First-principles data

[DD-PBE0 on HSE06 geometries] monoclinic ZrO2 [P21/c], Ga on Zr's site, charge +2, spin 3/2, about C1 symmetry, nucleus: O with 2 Zr at 2.05 to 2.11 Å and 1 O at 2.30 Å, 3.07 Å from the atom with the most spin (remark: a lower, rearranged state exists): ¹⁷O A_iso = -14.5 MHz, anisotropic ¹⁷O hyperfine coupling constant b (A∥ = a + 2b) = -32.6 MHz, quadrupolar coupling constant χ of oxygen-17 = -11.1 MHz, net spin within the atom's Voronoi cell = 0.627 electrons
[DD-PBE0 on HSE06 geometries] magnesium oxide, Pd incorporated on the Mg sublattice, charge -1, spin 1/2, about D4h symmetry, nucleus: O with 5 Mg at 1.92 to 2.08 Å and 1 Pd at 2.38 Å, 2.38 Å from the atom with the most spin, mean of 2 alike: ¹⁷O A_iso = 7.93 MHz, anisotropic ¹⁷O hyperfine coupling constant b (A∥ = a + 2b) = 0.06 MHz, quadrupolar coupling constant χ of oxygen-17 = 0.76 MHz, net spin within the atom's Voronoi cell = -0.008 electrons
[PBEsol on HSE06 geometries] theta-alumina, complex formed by Si incorporated on the Al sublattice and Mg incorporated on the Al sublattice, charge -1, spin 1/2, on the Al site with 4 O at a mean 1.77 Å and the Al site with 6 O at a mean 1.93 Å, about C1 symmetry, nucleus: O with 1 Si at 1.77 Å and 3 Al at 1.96 to 2.03 Å, 1.77 Å from the atom with the most spin (remark: this charge is never the stable one): ¹⁷O A_iso = -117 MHz, anisotropic ¹⁷O hyperfine coupling constant b (A∥ = a + 2b) = -8.84 MHz, quadrupolar coupling constant χ of oxygen-17 = -2.71 MHz, net spin within the atom's Voronoi cell = 0.074 electrons
[DD-PBE0 on HSE06 geometries] hafnon (hafnium silicate), complex formed by a vacant O site and Ti incorporated on the Hf sublattice, charge +1, spin 1/2, about Cs symmetry, nucleus: O with 1 Si at 1.62 Å, 1 Ti at 2.02 Å and 1 Hf at 2.20 Å, 2.02 Å from the atom with the most spin: ¹⁷O A_iso = 5.93 MHz, anisotropic ¹⁷O hyperfine coupling constant b (A∥ = a + 2b) = -1.55 MHz, net spin within the atom's Voronoi cell = 0.015 electrons
[PBEsol on HSE06 geometries] monoclinic hafnium oxide, Tc incorporated on the Hf sublattice, charge +1, spin 1, about C1 symmetry, nucleus: O with 1 Tc at 1.93 Å and 2 Hf at 2.14 to 2.20 Å, 1.93 Å from the atom with the most spin: ¹⁷O A_iso = -3.04 MHz, anisotropic ¹⁷O hyperfine coupling constant b (A∥ = a + 2b) = -5.52 MHz, quadrupolar coupling constant χ of oxygen-17 = -3.67 MHz, net spin within the atom's Voronoi cell = 0.098 electrons
[PBEsol on HSE06 geometries] β-gallium oxide [No. 12], complex formed by a vacant O site and Li incorporated on the Ga sublattice, charge +1, spin 1/2, on the Ga site with 4 O at a mean 1.84 Å and the O site with 3 Ga at a mean 1.91 Å, about C1 symmetry, nucleus: O with 1 Li at 1.87 Å and 2 Ga at 1.89 to 2.03 Å, with the most spin: ¹⁷O A_iso = -27.8 MHz, anisotropic ¹⁷O hyperfine coupling constant b (A∥ = a + 2b) = -90.5 MHz, quadrupolar coupling constant χ of oxygen-17 = -7.26 MHz, net spin within the atom's Voronoi cell = 0.597 electrons
[PBEsol on HSE06 geometries] ordered Hf0.5Zr0.5O2 [No. 7], complex formed by N incorporated on the O sublattice and N incorporated on the O sublattice, polar orthorhombic phase, Hf and Zr in alternate (001) planes, charge +3, spin 1/2, on the O site with 2 Hf and 1 Zr at a mean 2.11 Å and the O site with 2 Hf and 2 Zr at a mean 2.19 Å, about C1 symmetry, nucleus: O with 2 Zr at 2.14 to 2.31 Å and 2 Hf at 2.19 Å, 4.39 Å from the atom with the most spin: ¹⁷O A_iso = -3.07 MHz, anisotropic ¹⁷O hyperfine coupling constant b (A∥ = a + 2b) = -1.43 MHz, quadrupolar coupling constant χ of oxygen-17 = -0.69 MHz, net spin within the atom's Voronoi cell = 0.009 electrons
[PBEsol on HSE06 geometries] α-quartz silica, complex formed by Zr incorporated on the Si sublattice and Hf incorporated on the Si sublattice, charge +1, spin 1/2, about C1 symmetry, nucleus: O with 1 Si at 1.62 Å and 1 Zr at 1.93 Å, 2.48 Å from the atom with the most spin: ¹⁷O A_iso = -16.0 MHz, anisotropic ¹⁷O hyperfine coupling constant b (A∥ = a + 2b) = -19.4 MHz, quadrupolar coupling constant χ of oxygen-17 = -2.13 MHz, net spin within the atom's Voronoi cell = 0.120 electrons
[PBEsol on HSE06 geometries] rutile GeO2 [P42/mnm], N on O's site next to N on O's site, charge -1, spin 1/2, about C1 symmetry, nucleus: O with 3 Ge at 1.85 to 1.91 Å, 2.71 Å from the atom with the most spin: ¹⁷O A_iso = -1.73 MHz, anisotropic ¹⁷O hyperfine coupling constant b (A∥ = a + 2b) = -2.63 MHz, quadrupolar coupling constant χ of oxygen-17 = 7.31 MHz, net spin within the atom's Voronoi cell = 0.013 electrons
[DD-PBE0 on HSE06 geometries] rutile (titanium dioxide), complex formed by a vacant O site and Mg incorporated on the Ti sublattice, charge +1, spin 1/2, about C1 symmetry, nucleus: O with 3 Ti at 1.93 to 2.14 Å, 2.58 Å from the atom with the most spin (remark: this charge is never the stable one): ¹⁷O A_iso = -10.2 MHz, anisotropic ¹⁷O hyperfine coupling constant b (A∥ = a + 2b) = -12.0 MHz, quadrupolar coupling constant χ of oxygen-17 = -1.78 MHz, net spin within the atom's Voronoi cell = 0.071 electrons
[DD-PBE0 on HSE06 geometries] hexagonal La2O3 [P-3m1], Ge on La's site next to interstitial H, charge +1, spin 1/2, about Cs symmetry, nucleus: O with 1 Ge at 1.93 Å and 3 La at 2.53 to 2.58 Å, 1.93 Å from the atom with the most spin, mean of 2 alike (remark: this charge is never the stable one): ¹⁷O A_iso = -107 MHz, anisotropic ¹⁷O hyperfine coupling constant b (A∥ = a + 2b) = -21.7 MHz, quadrupolar coupling constant χ of oxygen-17 = -4.59 MHz, net spin within the atom's Voronoi cell = 0.146 electrons
[r2SCAN on HSE06 geometries] bixbyite indium oxide [No. 206], complex formed by N incorporated on the O sublattice and Mg incorporated on the In sublattice, charge +2, spin 1, on the In site with 6 O at a mean 2.19 Å, about C1 symmetry, nucleus: O with 1 N at 1.26 Å and 1 Mg at 2.16 Å, 1.26 Å from the atom with the most spin (remark: in a test radical the isotropic part was over 25% off the all-electron value): ¹⁷O A_iso = -38.3 MHz, anisotropic ¹⁷O hyperfine coupling constant b (A∥ = a + 2b) = 25.4 MHz
[r2SCAN on HSE06 geometries] zircon-type ZrSiO4, Y incorporated on the Zr sublattice, charge +1, spin 1, about C1 symmetry, nucleus: O with 1 Si at 1.67 Å, 1 Zr at 2.20 Å and 1 Y at 2.61 Å, with the most spin (remark: in a test radical the isotropic part was over 25% off the all-electron value): ¹⁷O A_iso = -31.5 MHz, anisotropic ¹⁷O hyperfine coupling constant b (A∥ = a + 2b) = -34.4 MHz